Calculated properties

With DFT-r2SCAN, we obtain for tetragonal Mo-Co-Zn compound MoCo2Zn [P4/mmm] a ratio of absorption cross-section to particle volume for a small sphere suspended in water at wavelengths of 400 to 700 nm of 10 μm²/μm³ and a ratio of absorption cross-section to particle volume for a small sphere suspended in water at wavelengths of 700 to 1350 nm of 4.6 μm²/μm³.

Calculations on rhombohedral Sr-Ni-Ga compound Sr2NiGa [R3m] with r²SCAN+rVV10 yield an unscreened Drude ħω_p of 3.91 eV, a lowest bare plasma energy over all polarisations of 2.87 eV, a lowest plasmon energy ħω_pl of 4.99 eV, a width of the transparency window above the plasmon of 0.00 eV, a plasmonic quality factor −ε_1/ε_2 at 633 nm of 0.90 and a solar absorptance of an opaque sample of 37 %.